Simulation summary

Ti substituting for Si at the coincidence interface of tetragonal MoSi2(110) with Ti-terminated TiN(111), one solute per 0.71 nm² of interface, lattice-matched at 4:9 surface cells with a 0.1° twist, mismatch strain of 0.9% and 0.6% taken up by TiN by RPBE (remark: the same calculation in r2SCAN missed its lab check; an idealized interface, with no sites tried inside the TiN; the conductor would break within itself first) -> Rice-Wang change in the work of separation per solute atom (negative if embrittling) (solute on the MoSi2 fracture surface) -0.83 eV
P-doped Σ13 (320)[001] symmetric tilt grain boundary in fcc Cu, areal solute density 1/0.69 nm⁻² by DFT-PBEsol (remark: only its sign in r2SCAN was checked against measurements) -> Rice-Wang change in the work of separation per solute atom (negative if embrittling) (solute left where the cleavage finds it) -0.45 eV
Cl at the coincidence interface of Cu(111) with two sheets of 2H-MoS2, one solute atom per 1.04 nm², matched at 19:12 surface cells, rotated by 6.6°, MoS2 strained by -0.2% and -0.2% by r2SCAN+rVV10 (remark: the same calculation in r2SCAN missed its lab check; an idealized interface, with no sites tried inside the MoS2) -> Rice-Wang change in the work of separation per solute atom (negative if embrittling) (solute on the Cu fracture surface) -2.44 eV, change in the work of separation per area (solute on the Cu fracture surface) -0.37 J/m²
W on the Si site at the (114)[1-10] symmetric tilt grain boundary in C11b MoSi2, areal solute density 1/0.81 nm⁻² by RPBE (remark: not checked against measurements; the fracture surfaces are metastable) -> Rice-Wang change in the work of separation per solute atom (negative if embrittling) (solute left where the cleavage finds it) 1.35 eV
interstitial H at the coincidence interface of tetragonal MoSi2(110) with N-terminated WC-type TaN(0001), one solute atom per 0.71 nm², matched at 4:9 surface cells, rotated by 0.1°, TaN strained by 2.8% and 2.5% by RPBE (remark: the same calculation in r2SCAN missed its lab check; an idealized interface, with no sites tried inside the TaN; the fracture surfaces are metastable) -> Rice-Wang change in the work of separation per solute atom (negative if embrittling) (solute on the MoSi2 fracture surface) -0.48 eV
substitutional Al on an W site at the coincidence interface between tetragonal WSi2(110) and Si-terminated cubic 3C-SiC(111), one solute per 0.71 nm² of interface, lattice-matched at 4:9 surface cells with a 0.2° twist, mismatch strain of -1.7% and -2.5% taken up by SiC by DFT (r2SCAN) (remark: this method missed its lab check; an idealized interface, with no sites tried inside the SiC) -> Rice-Wang change in the work of separation per solute atom (negative if embrittling) (solute on the WSi2 fracture surface) -1.38 eV, change in the work of separation per area (solute on the WSi2 fracture surface) -0.31 J/m²
C substituting for Si at the coincidence interface of Pnma NiSi(010) with two sheets of graphene, one solute atom per 1.13 nm², matched at 4:21 surface cells, rotated by 12.6°, graphene strained by 2.4% and 1% by RPBE+D4 (remark: the same calculation in r2SCAN missed its lab check; an idealized interface, with no sites tried inside the graphene; a lower, rearranged form isn't counted) -> Rice-Wang change in the work of separation per solute atom (negative if embrittling) (solute on the NiSi fracture surface) -0.11 eV
Bi solute atom at the [1-10]-axis Σ3 symmetric tilt CSL boundary on the (111) plane of bcc Mo, areal solute density 1/0.69 nm⁻² by RPBE (remark: only its sign in r2SCAN was checked against measurements) -> Rice-Wang change in the work of separation per solute atom (negative if embrittling) (solute at its most stable site on either fracture surface) -2.73 eV
carbon at the coincidence-lattice interface of iridium (111) with the (0001) face of β-phase Si3N4, one solute per 1.60 nm² of interface, lattice-matched at 25:3 surface cells with a 30° twist, mismatch strain of 3.2% and 3.2% taken up by Si3N4 by DFT-PBEsol (remark: the same calculation in r2SCAN missed its lab check; an idealized interface, with no sites tried inside the Si3N4; may include a gain of the host's own; the fracture surfaces are metastable) -> Rice-Wang change in the work of separation per solute atom (negative if embrittling) (solute on the Ir fracture surface) 0.79 eV
sigma-9 (114)[1-10] symmetric tilt grain boundary in bcc W containing N, areal solute density 1/0.85 nm⁻² by DFT-PBEsol (remark: only its sign in r2SCAN was checked against measurements) -> Rice-Wang change in the work of separation per solute atom (negative if embrittling) (solute at its most stable site on either fracture surface) -1.24 eV
Co replacing Ti at the (131) twin boundary in C54-phase TiSi2, area per solute 0.73 nm², axis convention a < b < c by RPBE (remark: not checked against measurements) -> Rice-Wang change in the work of separation per solute atom (negative if embrittling) (solute at its most stable site on either fracture surface) -0.89 eV
interstitial O at the Σ3 (112)[1-10] symmetric tilt grain boundary in rock-salt TiN, one solute atom per 0.88 nm² by DFT-PBEsol (remark: not checked against measurements) -> Rice-Wang change in the work of separation per solute atom (negative if embrittling) (solute at its most stable site on either fracture surface) -2.00 eV
F_i at the RuAl(110)/Ti(0001) CSL interface, one solute atom per 1.26 nm², with Ti strained -2.2% and -4.2% to fit a 10:18 surface-cell match at 5.3° rotation by DFT (r2SCAN) (remark: this method missed its lab check; an idealized interface, with no sites tried inside the Ti; a lower, rearranged form isn't counted; the conductor would break within itself first) -> Rice-Wang change in the work of separation per solute atom (negative if embrittling) (solute on the Ti fracture surface) -2.37 eV, change in the work of separation per area (solute on the Ti fracture surface) -0.30 J/m²
interstitial O at the Σ5 (310)[001] symmetric tilt grain boundary in CsCl-type NiAl, one solute atom per 0.78 nm² by DFT (r2SCAN) (remark: not checked against measurements; the host has moments that may be an artifact) -> Rice-Wang change in the work of separation per solute atom (negative if embrittling) (solute at its most stable site on either fracture surface) -1.51 eV, change in the work of separation per area (solute at its most stable site on either fracture surface) -0.31 J/m²
Al substituting for Si at the (111) twin boundary in MnP-type NiSi, one solute atom per 1.14 nm² by DFT (r2SCAN) (remark: not checked against measurements; the cut leaves faces that lie above the crystal's plain ones) -> Rice-Wang change in the work of separation per solute atom (negative if embrittling) (solute left where the cleavage finds it) -0.06 eV, change in the work of separation per area (solute left where the cleavage finds it) -0.01 J/m², free-surface segregation energy from a substitutional site in bulk NiSi (negative if bound) (solute left where the cleavage finds it) 0.02 eV
Mn on the Si sublattice at the coincidence-site interface of B20 CoSi(001) and O-terminated α-quartz SiO2(0001), one solute per 1.54 nm² of interface, lattice-matched at 8:7 surface cells with a 0° twist, mismatch strain of 2.9% and 1.8% taken up by SiO2 by DFT (r2SCAN) (remark: this method missed its lab check; an idealized interface, with no sites tried inside the SiO2; the partner has distorted; r2SCAN probably overstates its magnetism; the host has moments that may be an artifact; the interface was relaxed in a higher electronic state; the fracture surfaces are metastable; the conductor would break within itself first; the bare oxygen-rich face may have a lower form) -> Rice-Wang change in the work of separation per solute atom (negative if embrittling) (solute on the CoSi fracture surface) 0.41 eV, change in the work of separation per area (solute on the CoSi fracture surface) 0.04 J/m²
molybdenum substituted for silicon at the coincidence interface between silicon-terminated CoSi2(111) and nitrogen-terminated WC-structured TaN(0001), one solute per 0.86 nm² of interface, lattice-matched at 7:12 surface cells with a 10.9° twist, mismatch strain of -2.2% and -2.2% taken up by TaN by DFT (r2SCAN) (remark: this method missed its lab check; an idealized interface, with no sites tried inside the TaN; a lower structure may exist; the clean interface may be only metastable; the conductor would break within itself first; the fracture surfaces are metastable) -> Rice-Wang change in the work of separation per solute atom (negative if embrittling) (solute on the TaN fracture surface) 0.02 eV, change in the work of separation per area (solute on the TaN fracture surface) 0.00 J/m²
Mg at the coincidence interface of Ru(0001) with β-Si3N4(0001), one solute per 1.58 nm² of interface, lattice-matched at 25:3 surface cells with a 30° twist, mismatch strain of 2.6% and 2.6% taken up by Si3N4 by DFT-PBEsol (remark: the same calculation in r2SCAN missed its lab check; an idealized interface, with no sites tried inside the Si3N4; the fracture surfaces are metastable; includes a transfer of charge that parted faces wouldn't have) -> Rice-Wang change in the work of separation per solute atom (negative if embrittling) (solute on the Si3N4 fracture surface) -0.33 eV
interstitial C at the metastable form of the coincidence interface of Si-terminated NiSi2(111) with O-terminated α-quartz SiO2(0001), one solute per 0.88 nm² of interface, lattice-matched at 7:4 surface cells with a 19.1° twist, mismatch strain of 2.4% and 2.4% taken up by SiO2 by DFT-PBEsol (remark: the same calculation in r2SCAN missed its lab check; an idealized interface, with no sites tried inside the SiO2; the partner has distorted; the clean interface may be only metastable; the conductor would break within itself first; the fracture surfaces are metastable; the bare oxygen-rich face may have a lower form) -> Rice-Wang change in the work of separation per solute atom (negative if embrittling) (solute on the NiSi2 fracture surface) -0.40 eV
Ta atom occupying one Al site at a Σ11 (113)/[1-10] symmetric tilt grain boundary in Cu3Au-type Al3Sc, areal solute density 1/1.11 nm⁻² by RPBE (remark: not checked against measurements) -> Rice-Wang change in the work of separation per solute atom (negative if embrittling) (solute left where the cleavage finds it) 2.07 eV
Co-for-Ti substitutional defect at the coincidence heterointerface between C54 TiSi2(001) and two stacked graphene sheets, 1 solute per 0.59 nm² of interface area, 1:4 surface unit-cell matching, 0.1° relative rotation, graphene strains -2.8% and -3.4%, a ≤ b ≤ c axis order by RPBE+D4 (remark: the same calculation in r2SCAN missed its lab check; an idealized interface, with no sites tried inside the graphene; its dispersion energy is unsure; its electronic state is unsure; the fracture surfaces are metastable) -> Rice-Wang change in the work of separation per solute atom (negative if embrittling) (solute on the TiSi2 fracture surface) -0.23 eV
S at the [1-210](10-13) STGB in hcp Ru (tilt axis [1-210], boundary plane (10-13)), areal solute density 1/0.67 nm⁻² by DFT-PBEsol (remark: only its sign in r2SCAN was checked against measurements) -> Rice-Wang change in the work of separation per solute atom (negative if embrittling) (solute left where the cleavage finds it) -2.34 eV
Rh Σ5 (001) twist GB (fcc) with O, areal solute density 1/0.72 nm⁻² by RPBE (remark: only its sign in r2SCAN was checked against measurements) -> Rice-Wang change in the work of separation per solute atom (negative if embrittling) (solute at its most stable site on either fracture surface) -1.88 eV
interstitial N at the metastable form of the coincidence interface of NiAl(110) with N-terminated wurtzite AlN(000-1), one solute per 0.93 nm² of interface, lattice-matched at 8:11 surface cells with a 12.4° twist, mismatch strain of 3.7% and -2.7% taken up by AlN by RPBE (remark: the same calculation in r2SCAN missed its lab check; an idealized interface, with no sites tried inside the AlN; the clean interface may be only metastable; may depend strongly on the coverage; the conductor would break within itself first; the fracture surfaces are metastable) -> Rice-Wang change in the work of separation per solute atom (negative if embrittling) (solute on the NiAl fracture surface) -0.42 eV